At the EAM (force field) level, molybdenum (Im-3m, #229) (-1.2% strain applied along the [111] axis) shows an elastic strain energy of 2.178 meV/atom and a uniaxial stress (tension positive) of -3.773 GPa. At the GGA-PBEsol level, a two-dimensional (2D) nanosheet of platinum(IV) selenide (uniaxially strained in-plane by +1%, normal to a shortest lattice vector, remaining dimensions unchanged) shows a VBM depth below vacuum of 5.73 eV. At the GGA-PBE level, MgSnGe2Sb4 (Cm, #8) (+3% strain applied along the [010] axis) shows a calculated electronic band gap of 0.00 eV. At the GGA-PBE level, Cd3ZnS4 (Pm, #6) (-0.5% equibiaxial strain in (001)) shows a conduction-band effective mass of 0.14 m₀.